{"compound": "aqueous conversion of [Ta(C3H2O4)(OH)3(H2O)] (distorted octahedral, singlet, ligand bound by 2 carboxyl O) to [Ta(C3H3O4)(OH)4(H2O)] (octahedral, singlet, ligand bound by 1 carboxyl O, protonated at carboxyl O)", "system": "balanced by liquid water; ligand, in any protonation state: malonate", "method": "LC-ωPBE-D3(BJ)/SMD//B3LYP-D4 with no outer waters", "remark": "not checked against measurements", "standard free energy change ΔG° at 25 °C [kJ/mol]": 16.8}
{"compound": "the aqueous conversion of [La(C2H6O7P2)(H2O)6]⁺ (square antiprismatic, singlet, ligand bound by 2 phosphoryl O, protonated at alcohol O and phosphoryl O ×2) to [La(C2H6O7P2)(H2O)5]⁺ (dodecahedral, singlet, ligand bound by 1 alcohol OH and 2 phosphoryl O, protonated at coordinated alcohol O and phosphoryl O ×2)", "system": "balanced by liquid water; ligand, in any protonation state: 1-hydroxyethane-1,1-diphosphonate", "method": "ωB97M-V/SMD//B3LYP-D4 with no outer waters", "remark": "not checked against measurements", "standard free energy change ΔG° at 25 °C [kJ/mol]": 6.5}